Simulation summary

We ran DFT-PBEsol on Zn-doped rock-salt MgO (8 Zn replacing Mg in 16 formula units) (P1, one SQS, σ$_{ij}$ = 0, pseudocubic frame with a ≤ b ≤ c) (remark: not checked against measurements; includes local shifts around the defects) and found that its avg. Mg polar shift ∥ a is 0.000 Å, its site-averaged Mg polar displacement δ$_b$ is 0.000 Å, its mean Mg polar displacement along the c axis is 0.000 Å and its ionic dipole moment per unit volume from formal charges is 0.1 μC cm⁻². We ran r2SCAN+rVV10 on a (111) superlattice of rock-salt MgO and BeO (1 and 1 cation planes in turn, stress-free, space group R3, pseudocubic axes a ≤ b ≤ c) (remark: not checked against measurements; the rock-salt cell is probably only metastable; functionals disagree on whether it's polar; the structure is a saddle, not a minimum) and found that its avg. Mg polar shift ∥ a is 0.024 Å, its site-averaged Mg polar displacement δ$_b$ is 0.024 Å, its mean Mg polar displacement along the c axis is 0.024 Å and its ionic dipole moment per unit volume from formal charges is 11.0 μC cm⁻².